Simulation summary

## fluorinated m-HfO<sub>2</sub>(-111) slab with 18.3 F atoms per nm² of surface, surface Hf atom (bonded to 4 F and 4 O, and to N of the adsorbate; 2.5 Å below the adsorbate-free surface's top heavy atom) beside intact adsorbed benzotriazole, surface coverage 0.76 nm⁻²
PBEsol ΔSCF on r2SCAN+rVV10 geometries results
remark: its lab check passed, but had no case like this; the surface is metastable, as it has a lower form; a bond of the surface opens; less sure for a transition metal in a compound
Hf 4f7/2 binding energy shift relative to the substrate peak: 1.00 eV

## bare AlN(10-10), Hf atom (bonded to 4 N, and to 2 N of the surface) of intact adsorbed Hf(NEtMe)4, coverage 0.59 per nm²
HSE06 ΔSCF on r2SCAN+rVV10 geometries results
remark: not checked against measurements; partly dissociated, with a bond stretched by over 18%; at best metastable, as a reacted form is lower; less sure for a transition metal in a compound
Hf 4f7/2 core-level shift with respect to Hf bound to 4 N in gas-phase TEMAH: 1.55 eV

## β-Si<sub>3</sub>N<sub>4</sub>(0001) termination carrying 6.0 NH<sub>2</sub> + 6.0 NH per nm², Hf atom (in a molecule with no bond to the surface; bonded to O and 11 C) of intact adsorbed Hf(MeCp)2Me(OMe), surface coverage 0.67 nm⁻²
PBEsol ΔSCF on r2SCAN+rVV10 geometries results
remark: not checked against measurements; less sure for a transition metal in a compound
core-level Hf 4f7/2 binding-energy shift (relative to Hf bonded to O and 11 C in gaseous Hf(MeCp)2Me(OMe)): -0.99 eV